Calculated properties

Calculations on trigonal VRuP2 (space group P-3m1) (spin-paired calculation) with DFT-r2SCAN yield a formation energy from the elements of -0.63 eV per atom.